Calculated properties

With MACE-MPA-0 (machine-learned potential), we obtain for BaCaSn₂O₆ (space group Fm-3m) a B0 of 143 GPa.

With PBE+D3(BJ), we obtain for MoSeTe (space group P6₃mc) a B0 of 54 GPa.

Calculations on KRbAl₂Ge₂O₈ (space group P3) with MACE-MPA-0 (machine-learned potential) (remark: doubtful: the cell is unstable against strain in DFT) yield a B0 of 56 GPa.

With PET-OMat-S+D3(BJ) (machine-learned potential), we obtain for AgGaBr4 (space group C2/m) a B0 of 21 GPa.

Calculations on YLu₃O₃S₃ (space group Pm) with MACE-MPA-0 (machine-learned potential) yield a B0 of 63 GPa.

Calculations on TaNb₃Ru₄ (space group Cmmm) with DFT (PBEsol) yield a B0 of 259 GPa.

With PET-OMAD-S (machine-learned potential), we obtain for Ta₂Nb₄C₃ (space group C2/m) a B0 of 201 GPa.

Calculations on Ga₂AlP₂As (space group P3m1) with DFT (PBEsol) yield a B0 of 80 GPa.

With DFT (PBE), we obtain for AgFeAs (space group P4/nmm) a B0 of 115 GPa.

Calculations on Na₂Ta₂S₅O (space group I4/mmm) with SevenNet-l3i5 (machine-learned potential) yield a B0 of 100 GPa.

Calculations on lithium zinc antimonide (space group F-43m) with r2SCAN meta-GGA yield a B0 of 47 GPa.

With PET-OMat-S (machine-learned potential), we obtain for Ta₄Nb₂CN₂ (space group C2) a B0 of 258 GPa.